Computed values

1. ScZrRu2 (space group Fm-3m, No. 225): r2SCAN elastic constant (C11) 334 GPa, elastic constant (C12) 98.5 GPa, elastic constant (C44) 65.0 GPa
2. CrMnPtZn (space group F-43m, No. 216): r2SCAN permittivity at 633 nm (ε1) 3.9, permittivity at 633 nm (ε2) 16
3. LiPaTa2O8 (space group C2/m): r2SCAN calculated band gap 3.37 eV
4. Ho2SiO4Se (space group Pbcm, No. 57): r2SCAN elastic constant (C44) 64.4 GPa, elastic constant (C55) 56.7 GPa, elastic constant (C66) 74.6 GPa
5. Ni3Rh (space group C2/m): r2SCAN field gradient Vzz (Rh) -0.41 ×10²¹ V/m², field gradient's asymmetry (Rh) 0.91
6. La3Ag2In (space group P4/mmm): r2SCAN energy of formation -0.39 eV per atom
7. LaPd2SbAs (space group P4/nmm, No. 129): r2SCAN wavelength (dip in reflectance) 690 nm, reflectance (dip in reflectance) 42 %
8. BaBi2Se4 (space group Cmcm, No. 63): r²SCAN+rVV10 quadrupole coupling size (Bi) 142 MHz, highest NQR line (Bi) 23.6 MHz
9. IrCuSn4 (space group I41/amd, No. 141), recoil-free γ-ray resonance absorption by tin-119: r2SCAN isomer shift against CaSnO3 or SnO2 (Sn) 2.03 mm/s, quadrupole splitting (Sn) 0.58 mm/s, field gradient Vzz (Sn) -6.34 ×10²¹ V/m², field gradient's asymmetry (Sn) 0.82
10. Cs2ThTe3 (space group C2/m, No. 12): r²SCAN+SOC valence spin splitting 0.00 meV, valence spin splitting coefficient α 0.00 eV Å, conduction spin splitting 0.00 meV, conduction spin splitting coefficient α 0.00 eV Å
11. SrAu3Si (space group I4mm): r2SCAN volume 21.3 Å³ per atom
12. Pr2Pd2Pb (space group P4/mbm, No. 127): r2SCAN states at the Fermi level 0.56 per eV per atom
13. Y8C3OS3 (space group R-3m, No. 166): r2SCAN electrons outside the atoms per formula unit 0.57
14. V5Al8 (space group Fmm2, No. 42): r2SCAN volume 15.1 Å³ per atom
15. K2SrHgF8 (space group P2/m): r2SCAN magnetisation 0.12 T
16. Li4Sr3As2P2 (space group Immm, No. 71): r2SCAN r2SCAN gap without the coupling 0.31 eV